r²SCAN+rVV10 with HSE06 band edges gives Si (100) grown on Bi₂TeO₆ (010) a VBM of Si relative to Bi₂TeO₆ of 1.57 eV and a CBM of Si relative to Bi₂TeO₆ of -0.28 eV.
r²SCAN+rVV10 gives NbB₂ (0001) on a ZrRh₃ (111) substrate a work of separation of 5.28 J m-2, a minimum atom–atom distance between film and substrate of 2.18 Å and a work function difference (NbB₂ minus ZrRh₃) of 1.83 eV.
hybrid DFT (HSE06) gives carbon occupying the arsenic site at the boundary between the Al₀.₂₅Ga₀.₇₅As layer and the underlying GaAs(001) (sheet concentration of 1.56×10¹⁴ atoms/cm²) an E_rel (As site, GaAs interior, main interface site = 0) of 0.11 eV, an energy on the As site in the fourth atomic layer of GaAs relative to the main interface site of 0.13 eV, an energy with respect to the main interfacial site when replacing arsenic in the first atomic layer of Al₀.₂₅Ga₀.₇₅As of 0.00 eV and an E_rel (As site, Al₀.₂₅Ga₀.₇₅As interior, main interface site = 0) of 0.04 eV.
r²SCAN+rVV10 predicts that AlGaN₂ (010) [wurtzite (10-10)] on an InTaO₄ (010) substrate has a work of separation of 2.09 J m-2, a minimum atom–atom distance between film and substrate of 1.96 Å and an interface dipole of 0.35 eV.
r²SCAN+rVV10 with HSE06 band edges predicts that tetragonal PbTiO₃ (210) with a TiC (100) overlayer (remark: this method failed a lab check: a barrier's change between two metals on one substrate) has an electron injection barrier of 1.26 eV and a hole injection barrier of 1.59 eV.
r²SCAN+rVV10 with HSE06 band edges gives Cu (001) deposited on LaAlO₃ (101̄4) an electron injection barrier of 1.58 eV.
r²SCAN+rVV10 gives Pt₆Si₅ (001) on a MoB₂ (011̄2) substrate a work of separation of 3.47 J m-2, a minimum atom–atom distance between film and substrate of 2.11 Å and a work function difference (Pt₆Si₅ minus MoB₂) of 0.92 eV.
DFT (r2SCAN) gives a ZrSi₂/ZnS (001) Schottky junction an interfacial energy γ of -0.28 J m-2.